Simulation summary

OH-terminated amorphous SiO2 (4.1 OH nm⁻²), band of the bend of OH bonded to Si (the 2nd highest in wavenumber of 3 such; one mode per cell) at the reacting site before the step O-H* + SiMe3(NC4H8) → O-SiMe2(NC4H8)* + CH4, cell area 1.5 nm² by r2SCAN+rVV10 (remark: such values missed their lab check in r2SCAN+rVV10; one small patch, and a learned potential made the glass) => harmonic frequency 921 cm⁻¹